DFT results

According to r2SCAN, Ca3Pt4In7 (C2/m, #12) has a minimum Pt–In interatomic distance of 2.68 Å and a minimum Ca–Pt interatomic distance of 3.17 Å.
According to r2SCAN, Mn2Zr3S8 (C2/m, #12) has a minimum Mn–S interatomic distance of 2.42 Å and a minimum Zr–S interatomic distance of 2.50 Å.
According to r2SCAN, Pt8Zn2Si (C2/m) has a minimum Pt–Si interatomic distance of 2.36 Å and a minimum Pt–Zn interatomic distance of 2.53 Å.
At the r2SCAN level, V4C3As (P63/mmc) shows a minimum V–C interatomic distance of 2.02 Å and a minimum V–As interatomic distance of 2.54 Å.
At the r2SCAN level, Eu4N2HBr (R-3m) shows a minimum Eu–N interatomic distance of 2.50 Å, a minimum Eu–H interatomic distance of 2.69 Å and a minimum Eu–Br interatomic distance of 3.17 Å.
At the r2SCAN level, CsLiBaF4 (Cmcm, #63) shows a minimum Li–F interatomic distance of 1.88 Å, a minimum Ba–F interatomic distance of 2.66 Å and a minimum Cs–F interatomic distance of 2.87 Å.
At the r2SCAN level, MgGa2O4 (R3m, #160) shows a minimum Ga–O interatomic distance of 1.89 Å and a minimum Mg–O interatomic distance of 1.94 Å.
At the r²SCAN+U level, ZnV4(PO4)6 (P-1, #2) shows a minimum P–O interatomic distance of 1.48 Å, a minimum V–O interatomic distance of 1.81 Å and a minimum Zn–O interatomic distance of 2.01 Å.
At the r²SCAN+U level, Co2OF3 (Cmcm, #63) shows a minimum Co–O interatomic distance of 1.74 Å and a minimum Co–F interatomic distance of 1.98 Å.
At the r2SCAN level, Sc4NiIrCu2 (R-3m, #166) shows a minimum Sc–Cu interatomic distance of 2.76 Å, a minimum Sc–Ni interatomic distance of 2.76 Å and a minimum Sc–Ir interatomic distance of 2.78 Å.
At the r²SCAN+U level, PbUF6 (Fm-3m, #225) shows a minimum U–F interatomic distance of 2.19 Å and a minimum Pb–F interatomic distance of 2.45 Å.
According to r2SCAN, LaGaN (Cmcm) has a minimum Ga–N interatomic distance of 1.92 Å and a minimum La–N interatomic distance of 2.39 Å.
At the r2SCAN level, Rb3LiCd2F9 (P-3m1, #164) shows a minimum Li–F interatomic distance of 2.07 Å, a minimum Cd–F interatomic distance of 2.14 Å and a minimum Rb–F interatomic distance of 2.97 Å.
According to r²SCAN+rVV10, C18H30N8NiO10 (P-1) has a minimum Ni–O interatomic distance of 2.07 Å.
According to r2SCAN, SrPdZnGa (R3m, #160) has a minimum Pd–Zn interatomic distance of 2.53 Å, a minimum Zn–Ga interatomic distance of 2.66 Å and a minimum Sr–Pd interatomic distance of 3.13 Å.
At the r2SCAN level, Cu2Se3 (Fdd2, #43) shows a minimum Cu–Se interatomic distance of 2.34 Å.
According to r2SCAN, TiVAl6 (P4/mmm, #123) has a minimum Al–Al interatomic distance of 2.74 Å, a minimum V–Al interatomic distance of 2.74 Å and a minimum Ti–Al interatomic distance of 2.80 Å.
According to r2SCAN, Mg2ZnWO6 (R3) has a minimum W–O interatomic distance of 1.84 Å, a minimum Zn–O interatomic distance of 1.92 Å and a minimum Mg–O interatomic distance of 2.04 Å.
At the r²SCAN+rVV10 level, RbK3Au2Bi2 (Pm, #6) shows a minimum Au–Bi interatomic distance of 2.74 Å, a minimum K–Au interatomic distance of 3.50 Å and a minimum Rb–Au interatomic distance of 3.60 Å.
According to r²SCAN+U, Ca2CoSbO6 (P21/m, #11) has a minimum Co–O interatomic distance of 1.94 Å, a minimum Sb–O interatomic distance of 1.96 Å and a minimum Ca–O interatomic distance of 2.32 Å.
According to r2SCAN, Y6Al3O (Cmc21, #36) has a minimum Y–O interatomic distance of 2.17 Å, a minimum Al–Al interatomic distance of 2.66 Å and a minimum Y–Al interatomic distance of 3.09 Å.
According to r2SCAN, IrGa2Al (Cmcm, #63) has a minimum Ir–Al interatomic distance of 2.52 Å and a minimum Ga–Ga interatomic distance of 2.57 Å.
At the r2SCAN level, CdAl2Se2S2 (C2, #5) shows a minimum Al–S interatomic distance of 2.27 Å, a minimum Al–Se interatomic distance of 2.39 Å and a minimum Cd–S interatomic distance of 2.56 Å.
According to r2SCAN, CaYPtCu (F-43m, #216) has a minimum Ca–Cu interatomic distance of 3.00 Å, a minimum Ca–Pt interatomic distance of 3.00 Å and a minimum Y–Pt interatomic distance of 3.00 Å.
According to r2SCAN, NpPS4 (I41/acd, #142) has a minimum P–S interatomic distance of 2.04 Å and a minimum Np–S interatomic distance of 2.90 Å.
At the r²SCAN+U level, Ra2PuO2(PO4)2 (C2/m, #12) shows a minimum P–O interatomic distance of 1.52 Å, a minimum Pu–O interatomic distance of 1.75 Å and a minimum Ra–O interatomic distance of 2.74 Å.
According to r2SCAN, Sr3Ag4Sn2 (C2/m, #12) has a minimum Ag–Sn interatomic distance of 2.79 Å and a minimum Sr–Ag interatomic distance of 3.27 Å.
At the r²SCAN+rVV10 level, C22H18Br2N2O8 (C2/m, #12) shows a minimum H–N interatomic distance of 1.02 Å, a minimum C–H interatomic distance of 1.08 Å, a minimum H–O interatomic distance of 1.18 Å, a minimum C–O interatomic distance of 1.24 Å, a minimum C–C interatomic distance of 1.39 Å and a minimum C–Br interatomic distance of 1.90 Å.
According to r2SCAN, AlTi2V2N3 (P63/mmc, #194) has a minimum V–N interatomic distance of 2.01 Å, a minimum Ti–N interatomic distance of 2.08 Å and a minimum Al–V interatomic distance of 2.77 Å.
According to r²SCAN+rVV10, Ce4N2Te2Se (C2/m, #12) has a minimum Ce–N interatomic distance of 2.21 Å, a minimum Ce–Se interatomic distance of 2.96 Å and a minimum Ce–Te interatomic distance of 3.34 Å.
At the r²SCAN+rVV10 level, Cs3HgCl5 (Pnma) shows a minimum Hg–Cl interatomic distance of 2.46 Å and a minimum Cs–Cl interatomic distance of 3.32 Å.
At the r2SCAN level, Hf3Zr4TiN8 (R-3m, #166) shows a minimum Ti–N interatomic distance of 2.22 Å, a minimum Hf–N interatomic distance of 2.23 Å and a minimum Zr–N interatomic distance of 2.29 Å.